First-principles data

vdW-DF3-opt1 predicts that HgAs2 (Fmmm) has a formation energy of 0.3 eV/atom.
PET-OMat-S+D3(BJ) (machine-learned potential) predicts that Cu2TeI2Br4 (P-1) has a formation energy of -0.5 eV/atom.
PET-OMat-S (machine-learned potential) gives NiAgCu2 (P2/m) a formation energy of 0.1 eV/atom.
optPBE-vdW gives Ru2CoAl4 (R-3m) a formation energy of -0.5 eV/atom.
r²SCAN gives MgCuAgHfTe4 (I-4) a formation energy of -0.5 eV/atom.
BLYP predicts that SrSb2HfO6 (R3) (remark: doubtful: it includes the strain energy of another functional's geometry) has a formation energy of -2.3 eV/atom.
MS1 predicts that AlB2-type TaB2 (P6/mmm) has a formation energy of -0.6 eV/atom. In the lab, it shows a formation enthalpy of -209.2 kJ/mol (hexagonal, 298 K).
PET-MAD-S 1.6 (machine-learned potential) gives La2Au4Zn2GaSn (C222) (remark: doubtful: it relaxed to a cell whose proportions differ from the given one's by over 8%) a formation energy of -0.6 eV/atom.
LDA gives Mo2AlRh (Cmmm) a formation energy of -0.2 eV/atom.
PBEsol gives Ta3ZrVN5 (P3m1) a formation energy of -1.3 eV/atom.
r²SCAN gives half-Heusler ZrRuTe a formation energy of -0.8 eV/atom.
r²SCAN predicts that Pb3Sn2Se2Te3 (R3m) has a formation energy of -0.5 eV/atom.
vdW-DF-cx gives WCrSi2C4 (P3m1) (remark: doubtful: it includes the strain energy of another functional's geometry) a formation energy of 0.2 eV/atom.
r2SCAN+D3(BJ) predicts that Ti2Ga3B (Imm2) has a formation energy of -0.2 eV/atom.
optB86b-vdW gives Zr4GaSi (I422) (remark: doubtful: it includes the strain energy of another functional's geometry) a formation energy of -0.6 eV/atom.
MACE-MPA-0 (machine-learned potential) predicts that ZnIn2S2Se2 (P1) has a formation energy of -0.6 eV/atom.
LDA predicts that TaIrSi (F-43m) (remark: doubtful: it includes the strain energy of another functional's geometry) has a formation energy of -0.7 eV/atom.
LAK predicts that LaRuRhP2 (I-4m2) has a formation energy of -1.1 eV/atom.
PBEsol gives KCoSe2 (R3m) a formation energy of -0.6 eV/atom.
r²SCAN gives Sr2IrCu (R3m) a formation energy of -0.2 eV/atom.
PET-OMAD-S (machine-learned potential) gives RbIn4I5 (I4/m) a formation energy of -0.7 eV/atom.
PET-MAD-S 1.6+D3(BJ) (machine-learned potential) gives BTeF (P3m1) a formation energy of -1.1 eV/atom.
LDA predicts that Sr2Ir2GaSi (P4mm) (remark: doubtful: it includes the strain energy of another functional's geometry) has a formation energy of -0.6 eV/atom.
LDA gives Cu2SnSiS4 (I-42m) (remark: doubtful: it includes the strain energy of another functional's geometry) a formation energy of -0.5 eV/atom.
LDA gives SnGeSi4 (Cm) a formation energy of 0.1 eV/atom.
SevenNet-0 (machine-learned potential) gives Sc2CaSnO6 (R3) a formation energy of -2.9 eV/atom.
WC gives Sn4CO (P2/m) a formation energy of 0.1 eV/atom.
AM05 predicts that In4AlAs2Sb3 (Imm2) (remark: doubtful: it includes the strain energy of another functional's geometry) has a formation energy of -0.1 eV/atom.
MACE-MPA-0 (machine-learned potential) predicts that BaZn (Cmcm) (remark: doubtful: it relaxed to a cell whose proportions differ from the given one's by over 8%) has a formation energy of -0.2 eV/atom.
GAM predicts that MgZr3N (Pmmm) has a formation energy of -0.4 eV/atom.
PBEsol predicts that LaNiAl (P-62m) has a formation energy of -0.5 eV/atom.
PBEsol predicts that Fe6BSi2 (P-62m) has a formation energy of -0.4 eV/atom.